Calculated properties

Formula & Symmetry & Case & Theory & Remark & ¹⁴N isotropic hyperfine coupling constant [MHz] & ¹⁴N dipolar HFCC A$_{dip}$ (A∥ = A$_{iso}$ + 2A_dip) [MHz] \\
\hline
wurtzite aluminium nitride & P6$_3$mc & (Si$_\text{Al}$–Ti$_\text{Al}$) defect complex, charge +1, spin 1/2, about C1 symmetry, nucleus: N with 3 Al at 1.87 to 1.88 Å and 1 Ti at 2.06 Å, 2.06 Å from the atom with the most spin & r2SCAN on HSE06 geometries & in a test radical the isotropic part was over 25% off the all-electron value & -1.42 & 1.27 \\
ordered Hf$_{0.5}$Zr$_{0.5}$O$_2$ & Pc & (Al$_\text{Zr}$–N$_\text{O}$) defect complex, polar orthorhombic phase, Hf and Zr in alternate (001) planes, charge -1, spin 1/2, on the O site with 1 Hf and 2 Zr at a mean 2.11 Å, about C1 symmetry, nucleus: N with 1 Al at 1.97 Å, 1 Hf at 2.22 Å and 1 Zr at 2.25 Å, part of the defect and with the most spin & r2SCAN on HSE06 geometries & in a test radical the isotropic part was over 25% off the all-electron value & 47.7 & 38.1 \\